A neutral N vacancy in Sc3AlN (Pm-3m) (40-atom cell, from the pure elements) was studied in DFT (PBE) (remark: doubtful: it includes the strain energy of another functional's geometry), where its energy of formation equals 5.22 eV. A neutral vacant Al site in Nb3AlC2 (P63/mmc, No. 194) (48-atom supercell, referenced to the pure elements) was studied in optB88-vdW (remark: doubtful: it includes the strain energy of another functional's geometry), where its energy of formation equals 3.02 eV. Within DFT (PBEsol), a neutral C interstitial in α-ditantalum carbide (P-3m1, No. 164) (-1.5% biaxial (0001) strain, 27-atom supercell, C-rich conditions) is found to have an energy of formation of -0.54 eV. Within DFT-LDA, neutral antisite Zn on the Se sublattice (site 2 of 5) in Cd5ZnSSe5 (P3m1, No. 156) (36-atom supercell, referenced to the pure elements) (remark: doubtful: it includes the strain energy of another functional's geometry) is found to have an energy of formation of 3.75 eV. Within DFT (PBE), a neutral vacant I site in a sheet of PbFI (+1.5% in-plane biaxial strain, 24-atom supercell, referenced to the pure elements) is found to have an energy of formation of 2.59 eV. Within DFT (PBEsol), a neutral Zn vacancy (site 2 of 2) in MgZn2Te3 (P-4m2) (24-atom cell, from the pure elements) is found to have an energy of formation of 2.42 eV. A neutral vacant Te site (site 1 of 2) in Pb8SSe3Te4 (C2/m, No. 12) (32-atom supercell, referenced to the pure elements) was studied in PET-OMat-S (machine-learned potential), where its energy of formation equals 1.98 eV. Within DFT (PBEsol), a neutral vacant As site in In3P2As (I-4m2, No. 119) (30-atom supercell, referenced to the pure elements) is found to have an energy of formation of 2.27 eV.